Computed values

N dangling bond (two Si back-bonds) carrying added H in the interface region of Si₃N₄ on polar GaN, 1.8 Å into the amorphous Si3N4 from interface 2, the N face, (000-1), of GaN against Si3N4 by r²SCAN (remark: one site in one model; a lower structure may be missing; not checked against measurements) => hydrogen binding energy relative to the interstitial 1.8 Å inside amorphous Si₃N₄, with the Fermi level at the middle of the GaN band gap (positive if bound) 0.37 eV, hydrogen binding energy relative to the interstitial 1.8 Å inside amorphous Si₃N₄, with the Fermi level at the GaN conduction band minimum (positive if bound) 0.37 eV